{"formula": "MgPb₂S₂Se", "sg": "No. 156", "xc": "GGA-PBE", "ρ_calc [g/cm³]": 6.454, "mean distance to the closest neighbouring atom [Å]": 2.852, "cell length a [Å]": 4.107, "c lattice constant [Å]": 10.25, "average Mg-site bond length (6 nearest neighbors) [Å]": 2.768}
{"formula": "AuCu₅Sn₆", "sg": "No. 164", "case": "+3% biaxial strain in the (10-10) plane", "xc": "revPBE", "near-Fermi-level density of states (DOS, window half-width ≈ 0.4 eV) [states/eV per atom]": 0.338}